First-principles data

ordered Sn<sub>0.75</sub>Si<sub>0.25</sub>O<sub>2</sub> (Cmmm); LDA; volume: 10.9 Å³ per atom
PtSb<sub>2</sub> (Pa-3), at the lattice parameters of PtBi<sub>2</sub>; GGA-PBE; density of states within about 0.4 eV of the Fermi level: 0.273 states/eV per atom
WMoS4, sheet, +0.75% biaxial strain in its plane; GFN1-xTB (tight binding) (remark: without LO-TO splitting); highest zone-center phonon: 428 cm⁻¹
AgTe (F-43m); GGA-PBE; density of states within about 0.2 eV of the Fermi level: 0.895 states/eV per atom; mean Fermi velocity: 5.431 10⁵ m/s